DFT results

BaCoRuO6 (space group P312) was studied in r2SCAN+U, where its C11 equals 214 GPa, its C12 equals 112 GPa, its C13 equals 55.6 GPa, its C33 equals 113 GPa, its C44 equals 33.8 GPa and its C15 equals -17.7 GPa. C15H22O2 (space group P21) was studied in r2SCAN+rVV10, where its mean Bader effective charge QB of C equals 0.12 e, its mean Bader effective charge QB of H equals 0.03 e and its mean Bader effective charge QB of O equals -1.21 e. RuIr2Ga3 intermetallic (space group Cmmm, no. 65) was studied in r²SCAN, where its N(EF) with SOC equals 0.19 per eV per atom. lithium molybdenum oxide (Li2MoO3) (space group C2/m, no. 12) was studied in r2SCAN+U shifted to the HSE06 gap, where its zero-frequency electronic refractive index equals 2.21, its electronic contribution to the dielectric constant equals 4.90, its real part of the complex refractive index at 589 nm equals 2.35, its zero-frequency electronic birefringence Δn(0) equals 0.222, its birefringence at a wavelength of 589 nm equals 0.306 and its energy at which direct absorption first reaches 1 per micrometre equals 1.97 eV.